At the transition-state theory on rev-vdW-DF2//r²SCAN+rVV10 level, the reaction C4H12NOSi* + H2 → C4H13NOSi + H* at a full inhibitor layer of bis(dimethylamino)dimethylsilane (bound by SiMe2(NMe2)2 + H* → SiC4H12N* + C2H7N; 1.7 per nm²) on a-HfO2 (6.7 OH/nm²) (1.19 nm² cell, gas at 10 Pa) (remark: r2SCAN+rVV10 missed its lab check on layers' densities and losses; one patch of a glass that a learned potential made) shows a log10 of the net rate per site in s⁻¹, ignoring competing reactions (150 °C) of -20.2, a log10 of the net rate per site in s⁻¹, ignoring competing reactions (250 °C) of -14.7, a log10 of the net rate per site in s⁻¹, ignoring competing reactions (350 °C) of -11.0 and a log10 of the net rate per site in s⁻¹, ignoring competing reactions (450 °C) of -8.6.